First-principles data

Within r2SCAN, Mo Σ5 (001) twist GB (bcc) with Ag (substituting for Mo 0.4 Å from the boundary plane, one solute atom per 0.99 nm²) (remark: this method missed its lab check) is found to have an E_seg relative to a substitutional site in bulk Mo (negative if bound) of -0.80 eV.